crystal; system; functional; remark; result
clean (100) surface of TiN; reaction SiMe3(NHSiMe3) → SiMe3* + NHSiMe3* (SiMe3(NHSiMe3) = hexamethyldisilazane), A = 1.16 nm², P = 10 Pa; transition-state theory on optB88-vdW//r2SCAN+rVV10; "r2SCAN+rVV10 missed its lab check on sticking probabilities; crowded by its periodic images"; "Arrhenius E_a of the reaction from the adsorbed state at 250 °C 1.35 eV; base-10 logarithm of the unimolecular rate constant from the adsorbed state in s⁻¹ at 250 °C -1.6; log10 k_r (reverse reaction, k_r in s⁻¹) at 250 °C -1.1; log10 of the site-normalized forward reaction rate in s⁻¹ at 250 °C, treating the reaction as irreversible -7.3"
amorphous SiO2 dried to 1.4 free OH per nm², with strained Si atoms exposed; reaction O-H* + GeCl4 → O-GeCl3* + HCl, A = 1.45 nm², P = 10 Pa; transition-state theory on HSE06-D3(BJ)//r2SCAN+rVV10; "r2SCAN+rVV10 missed its lab check on sticking probabilities; one patch of a glass that a learned potential made; the slab has a lower form"; "Arrhenius E_a of the reaction from the adsorbed state at 250 °C 1.09 eV; base-10 logarithm of the unimolecular rate constant from the adsorbed state in s⁻¹ at 250 °C 1.0; log10 k_r (reverse reaction, k_r in s⁻¹) at 250 °C 2.2; base-10 logarithm of the reactive sticking coefficient, 250 °C -9.2"
a-HfO2 (6.7 OH/nm²); "reaction [C2H5S]* + Hf(NMe2)4 → NMe2* + [C2H5S]Hf(NMe2)3 (Hf(NMe2)4 = tetrakis(dimethylamido)hafnium) at a full inhibitor layer of ethanethiol (bound by EtSH + OH* → C2H5S* + H2O; 3.3 per nm²), A = 1.19 nm², P = 10 Pa"; transition-state theory on r2SCAN+rVV10; "not checked against measurements; from a constrained structure, not a true saddle; one patch of a glass that a learned potential made; the products lie above the transition state; with estimated vibrations"; "Arrhenius E_a of the reaction from the adsorbed state at 250 °C 0.74 eV; log10 of the prefactor of the reaction from the adsorbed state in s⁻¹ at 250 °C 13.1; base-10 logarithm of the unimolecular rate constant from the adsorbed state in s⁻¹ at 250 °C 6.0; base-10 logarithm of the reactive sticking coefficient, 250 °C -12.3"
a-Al2O3 (7.2 OH/nm²); "reaction O-H* + MoCl5 → O-MoCl4* + HCl at a full inhibitor layer of methanesulfonic acid (bound by MeSO3H + OH* → CH3SO3* + H2O; 3.6 per nm²), less one molecule per cell,, A = 1.11 nm², P = 10 Pa"; transition-state theory on r2SCAN+rVV10; "not checked against measurements; one patch of a glass that a learned potential made; the slab has a lower form; with estimated vibrations"; "Arrhenius E_a of the reaction from the adsorbed state at 400 °C 0.91 eV; log10 of the prefactor of the reaction from the adsorbed state in s⁻¹ at 400 °C 13.2; base-10 logarithm of the unimolecular rate constant from the adsorbed state in s⁻¹ at 400 °C 6.4; base-10 logarithm of the reactive sticking coefficient, 400 °C -2.5"
clean (0001) facet of Ru; "reaction Hf(NMe2)4 → C8H23HfN4* + H* (by C-H scission; Hf(NMe2)4 = tetrakis(dimethylamido)hafnium) at a full inhibitor layer of 2,2,6,6-tetramethyl-3,5-heptanedione (enol) (bound by Hthd → C11H19O2* + ½ H2; 1.9 per nm²), less one molecule per cell,, A = 1.57 nm², P = 10 Pa"; transition-state theory on optB88-vdW//r2SCAN+rVV10; "not checked against measurements; with estimated vibrations"; "Arrhenius E_a of the reaction from the adsorbed state at 250 °C 0.45 eV; base-10 logarithm of the unimolecular rate constant from the adsorbed state in s⁻¹ at 250 °C 8.8; log10 k_r (reverse reaction, k_r in s⁻¹) at 250 °C 9.2; base-10 logarithm of the reactive sticking coefficient, 250 °C -0.7"
clean (110) facet of Mo; "reaction Ru(tmm)(CO)3 → C7H5O3Ru* + H* (by C-H scission; Ru(tmm)(CO)3 = tricarbonyl(trimethylenemethane)ruthenium) at a full inhibitor layer of ethanol (bound by EtOH → C2H5O* + ½ H2; 5.9 per nm²), less one molecule per cell,, A = 1.54 nm², P = 10 Pa"; transition-state theory on r2SCAN+rVV10; "not checked against measurements; a lower path may exist; from a constrained structure, not a true saddle; the inhibitors move aside, over an unknown barrier; the reference layer relaxed to a lower form; the top may be a constrained point on the way into the layer; with estimated vibrations"; "Arrhenius E_a of the reaction from the adsorbed state at 250 °C 0.96 eV; log10 of the prefactor of the reaction from the adsorbed state in s⁻¹ at 250 °C 14.0; base-10 logarithm of the unimolecular rate constant from the adsorbed state in s⁻¹ at 250 °C 4.8; log10 k_r (reverse reaction, k_r in s⁻¹) at 250 °C 1.4; base-10 logarithm of the reactive sticking coefficient, 250 °C -10.0"
clean (0001) facet of Co; "reaction Hf(NMe2)4 → C8H23HfN4* + H* (by C-H scission; Hf(NMe2)4 = tetrakis(dimethylamido)hafnium) at a full inhibitor layer of acetylacetone (enol) (bound by Hacac → C5H7O2* + ½ H2; 2.7 per nm²), less one molecule per cell,, A = 1.47 nm², P = 10 Pa"; transition-state theory on rev-vdW-DF2//r2SCAN+rVV10; "not checked against measurements; with estimated vibrations"; "Arrhenius E_a of the reaction from the adsorbed state at 250 °C 0.14 eV; base-10 logarithm of the unimolecular rate constant from the adsorbed state in s⁻¹ at 250 °C 11.7; log10 k_r (reverse reaction, k_r in s⁻¹) at 250 °C 7.3; base-10 logarithm of the reactive sticking coefficient, 250 °C -8.0"
clean (110) facet of W; "reaction Ru(EtCp)2 → C14H17Ru* + H* (by C-H scission; Ru(EtCp)2 = bis(ethylcyclopentadienyl)ruthenium) at a full inhibitor layer of butanethiol (bound by BuSH → C4H9* + S* + ½ H2; 2.7 per nm²), less one molecule per cell,, A = 1.48 nm², P = 10 Pa"; transition-state theory on optB88-vdW//r2SCAN+rVV10; "not checked against measurements; with estimated vibrations"; "Arrhenius E_a of the reaction from the adsorbed state at 250 °C 1.18 eV; base-10 logarithm of the unimolecular rate constant from the adsorbed state in s⁻¹ at 250 °C 1.7; base-10 logarithm of the reactive sticking coefficient, 250 °C 0.0"
β-Si3N4(0001) with mixed OH/NH termination (6.0 and 6.0 groups per nm², respectively); reaction O-H* + MoCp2H2 → O-MoH(C5H5)2* + H2 (MoCp2H2 = bis(cyclopentadienyl)dihydridomolybdenum), A = 1.50 nm², P = 10 Pa; transition-state theory on ωB97M-V//r2SCAN+rVV10; "r2SCAN+rVV10 missed its lab check on sticking probabilities; the slab has a lower form; with estimated vibrations"; "Arrhenius E_a of the reaction from the adsorbed state at 250 °C 1.82 eV; base-10 logarithm of the unimolecular rate constant from the adsorbed state in s⁻¹ at 250 °C -4.2; log10 k_r (reverse reaction, k_r in s⁻¹) at 250 °C -2.2; base-10 logarithm of the reactive sticking coefficient, 250 °C -13.5"
hydroxylated m-ZrO2(-111) with 4.5 bridging OH/nm²; "reaction O-H* + Ru(EtCp)2 → O-Ru(EtCp)* + EtCpH (Ru(EtCp)2 = bis(ethylcyclopentadienyl)ruthenium) at a full inhibitor layer of (dimethylamino)trimethylsilane (bound by SiMe3(NMe2) + H* → SiC3H9* + C2H7N; 3.0 per nm²), A = 1.33 nm², P = 10 Pa"; transition-state theory on r2SCAN+rVV10; "not checked against measurements; from a constrained structure, not a true saddle; with estimated vibrations"; "Arrhenius E_a of the reaction from the adsorbed state at 250 °C 5.98 eV; log10 of the prefactor of the reaction from the adsorbed state in s⁻¹ at 250 °C 12.5; base-10 logarithm of the unimolecular rate constant from the adsorbed state in s⁻¹ at 250 °C -45.1; base-10 logarithm of the reactive sticking coefficient, 250 °C -58.8"
clean (111) facet of Cu; "reaction HfI4 → HfI3* + I* at a full inhibitor layer of pyridine (bound by pyridine → C5H4N* + ½ H2; 4.7 per nm²), A = 1.48 nm², P = 10 Pa"; transition-state theory on r2SCAN+rVV10; "not checked against measurements; the inhibitors move aside, over an unknown barrier; with estimated vibrations"; "Arrhenius E_a of the reaction from the adsorbed state at 250 °C 0.87 eV; log10 of the prefactor of the reaction from the adsorbed state in s⁻¹ at 250 °C 12.7; base-10 logarithm of the unimolecular rate constant from the adsorbed state in s⁻¹ at 250 °C 4.3; log10 k_r (reverse reaction, k_r in s⁻¹) at 250 °C 10.1; log10 of the site-normalized forward reaction rate in s⁻¹ at 250 °C, treating the reaction as irreversible -4.7"
clean (111) facet of Pt; "reaction MoCl5 → MoCl4* + Cl* at a full inhibitor layer of trimethoxy(propyl)silane (bound by Si(nPr)(OMe)3 → SiC6H15O3* + ½ H2; 1.8 per nm²), A = 1.67 nm², P = 10 Pa"; transition-state theory on rev-vdW-DF2//r2SCAN+rVV10; "not checked against measurements; from a constrained structure, not a true saddle; its electronic state is in doubt; the adsorbed precursor is ionized, so this holds only at about one per cell; the inhibitors move aside, over an unknown barrier; the rate leaves out the wait in a deeper state, so may be far too fast; the top may be a constrained point on the way into the layer; with estimated vibrations"; "Arrhenius E_a of the reaction from the adsorbed state at 400 °C 0.45 eV; base-10 logarithm of the unimolecular rate constant from the adsorbed state in s⁻¹ at 400 °C 8.8; log10 of the site-normalized forward reaction rate in s⁻¹ at 400 °C, treating the reaction as irreversible 3.3"